Simulation summary

## TiVO4 (Cmmm), uniaxially strained by +3% along [001]
DFT-PBE results
net magnetic moment μ: 0.2 μB/atom

## Pb2ZrTiO6 (P4mm)
DFT-PBEsol results
remark: doubtful: it includes the strain energy of another functional's geometry
total energy with respect to the R3m structure: -2.43 meV/atom

## TaMoN2 (P63/mmc)
DFT-PBEsol results
mean density of states in a window of roughly ±0.2 eV centred on EF: 0.330 states/eV per atom

## Ti3Ni4 (R-3), +1.12% shear, axes [11-20] and [1-100]
DFT-r2SCAN results
mean distance to the closest neighbouring atom: 2.431 angstrom
shortest Ti–X distance (X in the first shell): 2.420 angstrom
maximum distance from Ti to its first-shell neighbors: 2.910 angstrom

## LiMg7 (P-6m2), +1% isotropic strain within the (0001) plane
MEAM (force field) results
mean atomic volume: 23 A^3/atom

## Ti4PdPt3Sn4 (P-43m)
PET-MAD-S 1.6 (machine-learned potential) results
mean atomic volume: 20 A^3/atom

## B2NP (P-6m2)
SCAN results
remark: doubtful: it includes the strain energy of another functional's geometry
heat of formation: 0.1 eV/atom

## VZrC2 (P4/nmm)
DFT-PBEsol results
remark: doubtful
mean density of states in a window of roughly ±0.2 eV centred on EF: 0.491 states/eV per atom

## Fe2PtPd (P4/mmm), FM spin arrangement
PW91 results
mean density of states in a window of roughly ±0.4 eV centred on EF: 0.722 states/eV per atom
spin polarization around the Fermi energy: -43.75 %
largest on-site spin moment: 2.907 μ_B

## hcp iridium (P63/mmc), -3% (0001) biaxial strain, out-of-plane dimension fixed
DFT-PBE results
lowest zone-centre optic mode frequency (negative when imaginary): 126.8 cm^-1

## Sc2PN (P4/mmm)
MACE-MPA-0 (machine-learned potential) results
incompressibility: 132 GPa

## Co2NiPtGe2Si2 (P4mm)
DFT-PBE results
remark: doubtful
mean density of states in a window of roughly ±0.4 eV centred on EF: 0.520 states/eV per atom

## Ag4CuInSn2 (Pm), -2% isotropic strain within the (010) plane
DFT-PBEsol results
remark: doubtful
elastic strain energy: 4.673 meV/atom

## ordered Mg0.5Zn0.5Te (P3m1)
r2SCAN+D3(BJ) results
mean atomic volume: 31 A^3/atom

## cesium hexachlororuthenate (Fm-3m)
DFT-PBEsol results
mean atomic volume: 29 A^3/atom

## Ba2SnTe4 (I4/mmm)
DFT-PBEsol results
mean atomic volume: 39 A^3/atom

## strontium titanium oxide (P4mm)
TPSS results
remark: doubtful: it includes the strain energy of another functional's geometry
total energy with respect to the R3m structure: 0.19 meV/atom

## Ga3AlAs3Sb (P3m1), +2.4% (10-10) biaxial strain, out-of-plane dimension fixed
DFT-PBEsol results
mean distance to the closest neighbouring atom: 2.523 angstrom
shortest Ga–X distance (X in the first shell): 2.507 angstrom
maximum distance from Ga to its first-shell neighbors: 2.704 angstrom

## AuCu2Sn (P-6m2)
DFT-r2SCAN results
density: 10.44 g/cm³
mean distance to the closest neighbouring atom: 2.538 angstrom
a-axis length: 4.085 angstrom
length of lattice vector c: 4.874 angstrom
⟨dNN⟩ (Au site, 6-fold coordination): 2.651 angstrom

## Au8S (F-43m), at 4 GPa
LAK results
mean density of states in a window of roughly ±0.2 eV centred on EF: 0.108 states/eV per atom

## Pt2AgZn (Pmmm), +1% isotropic strain within the (100) plane
DFT-PBEsol results
remark: without LO-TO splitting
highest optical phonon frequency at Γ: 196 cm^-1

## YSc2InN4 (I-4m2), +1.5% (001) biaxial strain, out-of-plane dimension fixed
DFT-r2SCAN results
remark: doubtful
mean clamped-ion dielectric constant: 8.998
static refractive index n(0) averaged over directions: 3.000

## silicon dioxide (Pna21), uniaxial [001] strain of +3.6%, laterally clamped
DFT-PBEsol results
remark: doubtful
mh* (harmonic average over directions): 2.720 m_e

## MgCdZn2S4 (P3m1), uniaxially strained by +3% along [0001]
DFT-PBEsol results
lowest zone-centre optic mode frequency (negative when imaginary): 43.73 cm^-1
mean clamped-ion dielectric constant: 5.660

## PtNiGe2 (Pmn21)
PBE+rVV10L results
mean density of states in a window of roughly ±0.2 eV centred on EF: 0.314 states/eV per atom

## Sr2OI2 (Cmmm)
DFT-PBEsol results
remark: doubtful
mh* (harmonic average over directions): 0.523 m_e

## Ca3BiCl3 (Pm-3m)
AM05 results
mh* (harmonic average over directions): 0.316 m_e

## Sr2TiNbS6 (P4/mmm)
DFT-PBE results
remark: doubtful
mean density of states in a window of roughly ±0.2 eV centred on EF: 0.229 states/eV per atom

## Pd3Ag3Sn2 (Pmm2)
DFT-PBEsol results
heat of formation: -0.3 eV/atom

## Pb3GeSe4 (Pm-3m)
DFT-PBEsol results
mean atomic volume: 27 A^3/atom

## Ga2AlAsSb2 (Imm2)
PET-OMat-S (machine-learned potential) results
lowest zone-centre optic mode frequency (negative when imaginary): 56.84 cm^-1

## PbSi3Ge4 (P-4m2)
GFN1-xTB (tight binding) results
mean density of states in a window of roughly ±0.2 eV centred on EF: 0.040 states/eV per atom
polycrystalline shear modulus in the Voigt-Reuss-Hill approximation: 29.60 GPa
Young's modulus (Voigt–Reuss–Hill average): 77.45 GPa
single-crystal elastic constant C11: 112.8 GPa
single-crystal elastic constant C12: 35.75 GPa
single-crystal elastic constant C13: 52.95 GPa